Computed values

Crystal & Space group & System & Theory & Remark & Result \\
\hline
GeSi2N4 & Imma & -2.4% biaxial strain in the (001) plane & DFT-PBE & - & computed direct band gap 1.940 eV \\
hexagonal YAu$_{2}$ & P6/mmm & at 3 GPa & rSCAN & doubtful & mean magnitude of the group velocity on the Fermi surface 5.352 10⁵ m/s \\
tetragonal Sr$_{2}$PtSO$_{6}$ & I4/m & - & DFT-PBEsol & - & electron band mass 1.27 m_0 \\
Cs2MnTe2 & Ibam & -1.5% uniaxial strain along [010] & DFT-PBEsol & - & total magnetic moment per atom 1.00 Bohr magnetons per atom \\
YMn2O4 & C2/c, #15 & (001)-plane biaxial strain: +2% & DFT-PBE & not the ground state & largest Y–ligand distance in the first coordination shell 2.270 Å; strain perpendicular to the (001) plane -2.404 % \\
tetragonal ordered SrZr$_{0.5}$Ti$_{0.5}$O$_{3}$ & P4/mmm & at 3 GPa & CHGNet 0.3.0+D3(BJ) (machine-learned potential) & - & cell volume per atom 13.0 A^3/atom \\
cubic lanthanum scandate & - & - & DFT-PBEsol & doubtful & relative energy vs. the P3m1 polymorph 0.05 meV atom⁻¹ \\
trigonal SrMg$_{2}$N$_{2}$ & P$\bar{3}$m1 & -3.6% biaxial strain in the (0001) plane, other dimensions held & DFT-PBE & - & static dielectric constant 17.6 \\